DFT results

HSE06-D3//r²SCAN+rVV10 gives SiH<sub>2</sub>Cl<sub>2</sub> on unpassivated InP(110) (coverage 0.68 × 10¹⁴ cm⁻², molecular state) (remark: the same calculation in r2SCAN+rVV10 missed its lab check; at best metastable, as a reacted form is lower in r2SCAN+rVV10) an adsorption energy (negative if bound) of -0.97 eV.
r2SCAN predicts that B on Si's site next to P on Si's site in α-quartz SiO2 [P3221] (charge 0) has a Bader charge of O (one atom 0.7 Å from the defect's centre) of -1.47 e, a Bader charge of O (one atom 2.1 Å from the defect's centre) of -1.61 e, a Bader charge of O (mean over 2 atoms 2.4 Å from the defect's centre) of -1.60 e, a Bader charge of O (one atom 2.5 Å from the defect's centre) of -1.61 e, a Bader charge of O (one atom 2.8 Å from the defect's centre) of -1.58 e and a Bader charge of O (one atom 3.0 Å from the defect's centre) of -1.60 e.
ωB97X-D3(BJ) gives gaseous ZnPh⁺ (singlet, cation of: phenylzinc) a Hirshfeld charge on the Zn atom of 0.84 e and a Hirshfeld charge on the phenyl ligand of 0.16 e.
r2SCAN predicts that an In atom (bonded to 5 O; 3.87 Å from the defect) at an O vacancy (charge 0; the missing O was bonded to 2 In and 1 Ga; nearest metals In at 1.7 Å, In at 1.8 Å, Ga at 2.4 Å, In at 3.0 Å and Ga at 3.4 Å) in amorphous In-Ga-Zn oxide (In:Ga:Zn = 3:2:1) (remark: such values missed their lab check, which had only other elements; a learned potential made the glass) has a quadrupole coupling C_Q of ¹¹⁵In of 168 MHz and a field-gradient asymmetry η of 0.30.
r²SCAN ΔSCF predicts that an O atom (neighbours Zn at 1.94 Å (which has 4 O), Zn at 1.95 Å (4 O), In at 2.02 Å (3 O); 2.99 Å from the defect) at an O vacancy holding one H (charge -1; as H on metal; the missing O was bonded to 3 In and 1 Ga; nearest metals In at 2.2 Å, In at 2.2 Å, Ga at 2.6 Å, In at 2.9 Å and In at 3.0 Å) in amorphous mixed oxide of indium, gallium and zinc in the atomic proportions 4:1:1 (remark: not checked against measurements; a learned potential made the glass; metals trap two of the electrons, and in HSE06 such forms are almost never as stable as charge +1; includes a lasting rearrangement of the glass; without the cell's charged background, about 0.2 eV higher per unit of positive charge) has a core-level O 1s binding-energy shift (relative to its element's mean in the defect-free film) of -0.50 eV.
r²SCAN+rVV10 predicts that lone cobalt atom on a free-standing one-layer 1T-PtS<sub>2</sub> membrane with one missing S atom in the top face (remark: this method missed its lab check) has a binding energy (at its deepest site, against the free atom, positive if bound) of 4.18 eV, an energy relative to the free atom (at the transition state for passing through) of -2.14 eV, an energy relative to bulk Co (at its deepest site) of 0.71 eV, an energy relative to bulk Co (at the transition state for passing through) of 2.76 eV, an energy relative to an adatom on the pristine sheet (at its deepest site) of -1.78 eV and an energy relative to an adatom on the pristine sheet (at the transition state for passing through) of 0.27 eV.
PBE0-D3(BJ) gives gaseous Sr(triaz)2 (triaz: 1,3-diisopropyltriazenido) a Sr-N distance (centre to ligand) of 2.489 Å, an intrinsic atomic orbital charge on the central Sr of 1.68 e and a Bader charge on the central Sr of 1.64 e.
HSE06 on r²SCAN geometries predicts that Cu interstitial in a-AlN (net charge +1, mean of the cells) (remark: not checked against measurements; a learned potential made the glass; a lower path may be missing) has a barrier to migrate 10 Å from its lowest site of 2.50 eV.
r²SCAN+rVV10 gives N-for-Si substitution in a freestanding monolayer of WSi<sub>2</sub>N<sub>4</sub> (remark: an unsure charge correction; such values missed their lab check) a transition level above valence band (-1/-2) of 1.75 eV, a transition level below conduction band (-1/-2) of 0.49 eV and a transition level relative to the vacuum level (-1/-2) of -3.47 eV.
r²SCAN+rVV10//rev-vdW-DF2 predicts that an adlayer of iPr-dad on Si-terminated CoSi2(111) (1.49 nm² cell, iPr-dad: 1,4-diisopropyl-1,4-diazabutadiene) (remark: not checked against measurements; a forced packing, past saturation) has a mean adsorption energy per adsorbate (negative if bound) (2.7 per nm²) of -1.39 eV and a mean adsorption energy per adsorbate (negative if bound) (3.4 per nm²) of 0.84 eV.
PBEsol predicts that BaRh2Si2 [P21/c] (r2SCAN structure, axes b < c < a) has a product ρλ of resistivity and mean free path (constant mean free path, from the conductivity's mean over directions) of 34.0 ×10⁻¹⁶ Ω m².
r²SCAN with semicore states predicts that an O atom (bonded to 4 In at 2.12 to 2.27 Å) in amorphous mixed oxide of indium, gallium and zinc in the atomic proportions 4:2:3 (defect-free, melt-quenched sample 4) (remark: such values missed their lab check; a learned potential made the glass) has a quadrupole coupling C_Q of ¹⁷O of -3.38 MHz.